Computed values

Within rev-vdW-DF2//r2SCAN+rVV10, the reaction Ru(EtCp)2 → C14H17Ru* + H* (by C-H scission, on the surface's metal atoms; Ru(EtCp)2 = bis(ethylcyclopentadienyl)ruthenium) at a full inhibitor layer of octylphosphonic acid (bound by OctPO3H2 → PC8H18O3* + ½ H2; 5.0 per nm²), less one molecule per cell, on clean TiN(100) (A = 1.78 nm² per cell) (remark: not checked against measurements; a lower path may exist; from a constrained structure, not a true saddle) is found to have a transition-state energy relative to the separated reactants of 3.26 eV and a change in transition-state energy on inhibition, inhibited minus uninhibited, most favourable site on each surface of 2.78 eV.
Within transition-state theory on optB88-vdW//r2SCAN+rVV10, the reaction Ru(chd)(CO)2* + H2 → Ru(chd)(CO)2(H2) (which leaves the surface) on amorphous HfO2 surface with 6.7 OH per nm², after dissociative adsorption Ru(chd)(CO)3 → Ru(chd)(CO)2* + CO (1.19 nm² supercell, gas pressure 10 Pa) (remark: not checked against measurements; one patch of a glass that a learned potential made) is found to have an activation energy for reaction out of the adsorbed state from the Arrhenius equation at 250 °C of 0.49 eV, a log10 of the rate constant from the adsorbed state in s⁻¹ at 250 °C of 7.5, a log10 of the backward rate constant (s⁻¹) at 250 °C of 10.0, an Ea for desorption of the gaseous product (Arrhenius, 250 °C) of 0.90 eV, a log10 k_des (k_des in s⁻¹) for the gaseous product at 250 °C of 9.0 and a log10 of the reaction probability at 250 °C of -6.4.
Within r2SCAN+rVV10, dicarbonyl(cyclopentadienyl)cobalt adsorbed on a full inhibitor layer of bis(dimethylamino)dimethylsilane (bound by SiMe2(NMe2)2 + H* → SiC4H12N* + C2H7N; 2.1 per nm²) on amorphous SiO2 with 4.1 OH per nm² (1.45 nm² cell) (remark: not checked against measurements; one patch of a glass that a learned potential made; the slab has a lower form) is found to have an E_ads of the molecule (negative = bound) of -0.66 eV.